RPA@r²SCAN run on orthorhombic Ni1 O4 Pd2 (Cmmm) (remark: doubtful: the cell and its end members may not have kept one structure) finished: energy of mixing from Ni3O4 and Pd3O4 in the Cmmm structure = 3.268 meV/atom